{"formula": "low-density a-InGaZnO₄ (ρ = 5.53 g/cm³)", "case": "O atom (neighbours Ga at 1.87 Å (which has 4 O), Ga at 1.91 Å (3 O), In at 2.12 Å (5 O); 3.0 Å from the defect) at an O vacancy (charge 0; the missing O was bonded to 1 In, 1 Ga and 1 Zn; nearest metals Ga at 1.5 Å, Zn at 1.7 Å, In at 2.1 Å, Ga at 2.8 Å and Ga at 3.3 Å)", "xc": "DFT-r2SCAN", "remark": "not checked against measurements; a learned potential made the glass; with the core hole its sign may differ", "initial-state O 1s core-level binding energy shift relative to the O average in the defect-free film [eV]": 0.56, "initial-state O 1s core-level shift (CLS) from the same atom's binding energy in the pristine structure [eV]": -0.29}